Computed values

| formula | symmetry | system | functional | remark | result |
|---|---|---|---|---|---|
| Be-doped polar orthorhombic HfO2 (Pca2₁) with Be on 3.12% of cation sites and charge-compensating vacancies on 1.56% of O sites | - | (001) film, 0% epitaxial strain, one Hf31BeO63 SQS supercell | LDA | not checked against measurements | unit-cell dimension a 5.182 Å; b lattice parameter 4.992 Å; c 4.987 Å |
| Nb7Ru6B8 (niobium ruthenium boride) | P6/m, No. 175 | - | r²SCAN | - | length of lattice vector a 9.541 Å; lattice constant c 3.116 Å |
| Mg-doped wurtzite ZnO with Mg on 50% of cation sites | - | (0001) film, -2% epitaxial strain, one Zn24Mg24O48 SQS supercell | r²SCAN | not checked against measurements | unit-cell dimension a 3.189 Å; c 5.257 Å |
| Ca/Zr co-doped zinc-blende GaN (4.17% Ca and 4.17% Zr, as fractions of cation sites) | - | fully relaxed Ga44Ca2Zr2N48 supercell, one special quasi-random structure | r²SCAN+rVV10 | not checked against measurements | unit-cell dimension a 4.540 Å |
| Ge-substituted Pca2₁ ZrO2, 6.25% of cation sites | - | (001) film, +1% epitaxial strain, one Zr30Ge2O64 SQS supercell | r²SCAN | not checked against measurements | unit-cell dimension a 5.372 Å; b lattice parameter 5.104 Å; c 5.054 Å |
| Ca2Pd3Sb4 (calcium palladium antimonide) | I4/mmm, No. 139 | - | r²SCAN | - | length of lattice vector a 4.495 Å; lattice constant c 41.898 Å |
| wz-AlN:Zn,Zr with 4.17% Zn and 4.17% Zr as percentages of all cation sites | - | fully relaxed Al44Zn2Zr2N48 supercell, one special quasi-random structure | r²SCAN | not checked against measurements | unit-cell dimension a 3.136 Å; c 5.004 Å |
| B1-phase AlN with Sc occupying 27.1% of cation sites | - | fully relaxed Al35Sc13N48 supercell, one special quasi-random structure | r²SCAN+rVV10 | - | unit-cell dimension a 4.180 Å |
| polar orthorhombic (Pca21) Hf0.5Zr0.5O2 with Si on 6.25% of the cation sites | - | (001) film at -2% biaxial strain, one quasi-random Hf15Zr15Si2O64 cell | PBEsol | not checked against measurements | unit-cell dimension a 5.177 Å; b lattice parameter 4.918 Å; c 5.086 Å |
| a (001) superlattice of rutile TiO2 and ZrO2 | - | 1 and 3 cation planes in turn, stress-free, space group Cmmm, the ideal rutile cell's axes a ≤ b | PBEsol | not checked against measurements | length of lattice vector a 4.785 Å; b-axis lattice constant 4.785 Å; lattice constant c 3.171 Å; V_cell/Z 36.31 Å^3; largest departure of a unit-cell angle from 90° 0.1 ° |
| rock salt Al0.67Sc0.33N with Gd on 4.17% of the cation sites | - | stress-free, one quasi-random Al30Sc16Gd2N48 cell | PBEsol | not checked against measurements | unit-cell dimension a 4.261 Å |
| rock salt GaN with Zn on 12.5% of the cation sites and Mo on 4.17% of the cation sites | - | stress-free, one quasi-random Ga40Zn6Mo2N48 cell | LDA | not checked against measurements | unit-cell dimension a 4.209 Å |